The reaction Ru(EtCp)2 → Ru(EtCp)* + EtCp* (Ru(EtCp)2 = bis(ethylcyclopentadienyl)ruthenium) on bare amorphous HfO₂ substrate (1.19 nm² surface unit cell) was studied in rev-vdW-DF2//r2SCAN+rVV10 (remark: not checked against measurements; one patch of a glass that a learned potential made), where its reaction energy with the products still adsorbed and the surface annealed, referenced to the separated reactants equals -0.42 eV.
Within transition-state theory on r2SCAN+rVV10, MoO2Cl2 adsorbed on a full inhibitor layer of iodoethane (bound by EtI → C2H5* + I*; 1.7 per nm²) on clean TiN(100) (1.78 nm² surface unit cell) (remark: not checked against measurements; with estimated vibrations) is found to have an activation energy for molecular desorption from the Arrhenius equation at 400 °C of 3.60 eV, a log₁₀ of the Arrhenius prefactor for desorption of the intact molecule, in s⁻¹, at 400 °C of 19.1, a log10 of the molecular desorption rate constant in s⁻¹ at 250 °C of -15.6, a log10 of the molecular desorption rate constant in s⁻¹ at 400 °C of -7.8 and a log10 of the molecular desorption rate constant in s⁻¹ at 550 °C of -2.9.
Within ωB97M-V//r2SCAN+rVV10, the reaction [C7H17NO2Si]H* + Ru(EtCp)2 → [C7H17NO2Si]Ru(EtCp)* + EtCpH (Ru(EtCp)2 = bis(ethylcyclopentadienyl)ruthenium) at a full inhibitor layer of (3-aminopropyl)triethoxysilane (bound by APTES + H* → SiC7H18NO2* + C2H6O; 0.7 per nm²) on methylated a-SiO₂ (SiOCH model) with 2.8 Si-CH₃ and 1.4 OH per nm² (1.45 nm² surface unit cell) (remark: not checked against measurements; one patch of a glass that a learned potential made; the slab may have a lower form) is found to have an E(adsorbed products) − E(separated reactants) of 1.64 eV.
The reaction [C2H5O]* + HfI4 → I* + [C2H5O]HfI3 at a full inhibitor layer of ethanol (bound by EtOH → C2H5O* + ½ H2; 6.7 per nm²), less one molecule per cell, on bare W(110) (1.48 nm² cell, gas at 10 Pa) was studied in transition-state theory on optB88-vdW//r2SCAN+rVV10 (remark: not checked against measurements; from a constrained structure, not a true saddle; the reference layer relaxed to a lower form; the separated products may be too high; the top may be a constrained point on the way into the layer; with estimated vibrations), where its log10 of the net rate per site in s⁻¹ at 250 °C, ignoring competing reactions equals -16.8 and its log10 of the net rate per site in s⁻¹ at 350 °C, ignoring competing reactions equals -14.4.
Within rev-vdW-DF2//r2SCAN+rVV10, the reaction Ta(NMe2)5 → Ta(NMe2)4* + NMe2* (Ta(NMe2)5 = pentakis(dimethylamido)tantalum) at a full inhibitor layer of aniline (bound by aniline → C6H6N* + ½ H2; 5.4 per nm²) on Cu(111) (clean surface) (1.48 nm² surface unit cell) (remark: not checked against measurements; a product has no bond to the surface, and might desorb; a surface atom is drawn up, over an unknown barrier) is found to have an E(adsorbed products) − E(separated reactants) of 1.76 eV.
The reaction Ru(acac)3 → Ru(acac)2* + acac* (Ru(acac)3 = tris(acetylacetonato)ruthenium) at a full inhibitor layer of aniline (bound by aniline → C6H6N* + ½ H2; 1.9 per nm²) on Ru(0001) (clean surface) (supercell area 1.57 nm², p_gas = 10 Pa) was studied in transition-state theory on optB88-vdW//r2SCAN+rVV10 (remark: not checked against measurements; an unconfirmed saddle; its electronic state is in doubt; the product can fall back, so it assumes a further step that takes 1 s; with estimated vibrations), where its log10 of the net rate per site in s⁻¹ at 150 °C, ignoring competing reactions equals -14.1, its log10 of the net rate per site in s⁻¹ at 250 °C, ignoring competing reactions equals -14.9 and its log10 of the net rate per site in s⁻¹ at 350 °C, ignoring competing reactions equals -15.5.